{"formula": "HfO2/SiO2 on Si0.5Ge0.5(001) strained to Si", "case": "model's only Si atom bonded to three Si and one O in the Si0.5Ge0.5 in a stack", "xc": "PBEsol on HSE06 geometries", "remark": "atoms' shifts narrowly missed their lab check; one small model of the interface; the alloy is an ordered stand-in; the frozen core made Si's shifts 12% too large in test molecules", "initial-state Si 2p binding-energy shift (relative to the mean line inside the Si0.5Ge0.5) [eV]": 0.35}
{"formula": "SiO2-covered Ge(001)", "case": "model's only Si atom bonded to two O, one Ge and one H in the Ge in a stack", "xc": "PBEsol on HSE06 geometries", "remark": "atoms' shifts narrowly missed their lab check; one small model of the interface; the frozen core made Si's shifts 12% too large in test molecules; includes this model's interface dipole", "initial-state Si 2p chemical shift referenced to the mean peak position inside the amorphous SiO2 layer [eV]": -0.39}
{"formula": "nitrided SiO2/Si(110)", "case": "model's only Si atom bonded to three O and one H in the amorphous SiO2 in a stack", "xc": "PBEsol on HSE06 geometries", "remark": "atoms' shifts narrowly missed their lab check; one small model of the interface; the frozen core made Si's shifts 12% too large in test molecules; includes this model's interface dipole", "initial-state Si 2p binding-energy shift (relative to the mean line inside the Si) [eV]": 0.69}